First-principles data

According to hybrid DFT (HSE06), regular O atom near the a-Al2O3/a-In3GaZn2O8 interface (5.2 Å into the amorphous Al2O3 from interface 1, total charge +1, reaction: O-H → H on another O, sought towards the channel's middle) (remark: one path at one site in one model; not checked against measurements) has a ΔE‡ (forward) of 0.49 eV, a reverse barrier of 0.70 eV and an energy change of the reaction (products minus reactants) of -0.21 eV.
At the a collision-limit estimate on CCSD(T)//PBE0-D3(BJ) level, the gas-phase reaction WCl4 → WCl3 + Cl (remark: not checked against measurements) shows a log10 of the upper limit to the high-pressure-limit rate constant (s⁻¹) at 200 °C of -22.4, a log10 of the upper limit to the high-pressure-limit rate constant (s⁻¹) at 300 °C of -15.5 and a log10 of the upper limit to the high-pressure-limit rate constant (s⁻¹) at 400 °C of -10.6.
According to r2SCAN+rVV10//rev-vdW-DF2, the reaction 1/2 [NiCl2]2(g) + H2(g) → Ni(s) + 2 HCl(g) (remark: this method missed its lab check, putting depositions too far uphill) has a ΔE_rxn (electronic) of -0.52 eV, a ΔrG at 200 °C, pi = 1 bar for every gas of -0.69 eV, a ΔrG at 300 °C, pi = 1 bar for every gas of -0.73 eV and a ΔrG at 400 °C, pi = 1 bar for every gas of -0.77 eV.
According to rev-vdW-DF2, the reaction TiBr4* + Si* → TiBr3* + SiBr* on Si-terminated C54-TiSi2(111) (remark: this method missed its lab check; the surface itself rearranges; the barrier may be too low, as DFT didn't follow the whole path) has a reaction barrier referenced to the separately adsorbed reactants of 0.34 eV.
According to optB88-vdW//r2SCAN+rVV10, the reaction O-H* + Hf(NMe2)4 → O-Hf(NMe2)3* + HNMe2 (Hf(NMe2)4 = tetrakis(dimethylamido)hafnium) at a full inhibitor layer of trimethoxy(propyl)silane (bound by Si(nPr)(OMe)3 + H* → SiC5H13O2* + CH4O; 2.0 per nm²), less one molecule per cell, on a-TiO2 with an OH site density of 4.1 sites/nm² (lateral cell area: 1.46 nm²) (remark: not checked against measurements; from a constrained structure, not a true saddle; one patch of a glass that a learned potential made) has a ΔE‡ relative to the separated reactants of -1.13 eV, an activation barrier from the adsorbed state of 0.13 eV and an increase in TS energy caused by the inhibitor, relative to the uninhibited surface, each at its best site of 1.04 eV.
At the PBE0-D3(BJ)//ωB97X-D3(BJ) level, the gas-phase dissociative electron attachment e⁻ + Ti(C5Me5)(OMe) → Ti(OMe)⁻ + C5Me5 (remark: not checked against measurements) shows an Eth (thermochemical, 0 K) of 3.65 eV.
According to rev-vdW-DF2, the decomposition step of surface-bound cyclic C(CHCH2)CHCHCHCHCH to cyclic C(CHCH)CHCHCHCHCH plus adsorbed H on Ru(10-11) (remark: not checked against measurements) has a ΔrE for separately adsorbed species of -0.22 eV.
According to rev-vdW-DF2, cyclo[CH2CH2CH2CH2CHCH]* on W(110) (remark: this method missed its lab check on binding energies) has an adsorption Gibbs free energy ΔG_ads(T, p) at T = 200 °C and p = 10 Pa, harmonic approximation of -0.59 eV, an adsorption Gibbs free energy ΔG_ads(T, p) at T = 300 °C and p = 10 Pa, harmonic approximation of -0.31 eV and an adsorption Gibbs free energy ΔG_ads(T, p) at T = 400 °C and p = 10 Pa, harmonic approximation of -0.04 eV.